First-principles data

* ScInS3 (Cm), (010) surface, 3.8 Å film: PET-OMat-S (machine-learned potential) γ_surf 0.25 J m-2
* L12 Al3Li(111) surface, thickness t = 11.6 Å: PBEsol γ_surf 0.90 J m-2
* GaIn2P2As(010) surface (No. 44), thickness t = 6.1 Å: PET-OMAD-S (machine-learned potential) γ_surf 0.75 J m-2
* orthorhombic magnesium germanium nitride(100) surface, thickness t = 8.2 Å: WC (remark: doubtful: it includes the strain energy of another functional's geometry) γ_surf 1.88 J m-2
* B1 cadmium selenide(001) surface, thickness t = 14.3 Å: PET-OMAD-S (machine-learned potential) γ_surf 0.30 J m-2
* chalcopyrite copper aluminum diselenide(110) surface, thickness t = 10.0 Å: RPBE (remark: doubtful: it includes the strain energy of another functional's geometry) γ_surf 0.30 J m-2
* NbTi2ZrN4(11-20) surface (No. 160), thickness t = 4.6 Å: PBEsol γ_surf 2.85 J m-2
* AlAs (Pa-3), (001) surface, 7.0 Å film: PBEsol γ_surf 0.48 J m-2